{"compound": "tetragonal RhIn6", "space_group": "P4/mmm, #123", "system": "neutral vacant In site (Va_{In}) (site 1 of 3), 28-atom cell, Rh-rich", "method": "hybrid DFT (HSE06)", "remark": "doubtful: it includes the strain energy of another functional's geometry", "formation energy [eV]": -0.1}
{"compound": "cubic MoPd12", "space_group": "Im-3, #204", "system": "neutral Mo on the Pd site (Mo_{Pd}), 26-atom cell, Pd-rich", "method": "BEEF-vdW", "remark": "doubtful: it includes the strain energy of another functional's geometry", "formation energy [eV]": -0.3}
{"compound": "cubic Mg2YAu", "space_group": "F-43m, #216", "system": "neutral vacant Y site (Va_{Y}), 32-atom cell, from the pure elements", "method": "PET-OMat-S (machine-learned potential)", "formation energy [eV]": -0.7}
{"compound": "rhombohedral GeSi5", "space_group": "R3, #146", "system": "neutral Si on the Ge site (Si_{Ge}) (site 1 of 2), 48-atom cell, Si-rich", "method": "DFT (LDA)", "remark": "doubtful: it includes the strain energy of another functional's geometry", "formation energy [eV]": 0.1}